* PtZrS3Se [Pm, #6]: HLE16 harmonic mean of the directional hole effective masses 1.254 m0, median optical transition energy 2.980 eV
* Au3ZrS4 [P-43m, #215]: PET-OMat-S (machine-learned potential) isotropic shear modulus μ (Hill approximation) 16.61 GPa, modulus of elasticity (Hill average) 42.62 GPa, elastic constant C11 65.55 GPa, elastic constant C12 16.37 GPa, elastic constant C44 12.71 GPa, Poisson's ratio (Voigt–Reuss–Hill average) 0.283
* F [Fmmm, #69], at p = 2 GPa: HSE06+D3 largest F–ligand distance in the first coordination shell 1.388 Å, dilatation ΔV/V -17.38 %
* Mg2K3F7 [I4/mmm, #139]: DFT-PBEsol average electron effective mass 0.56 m0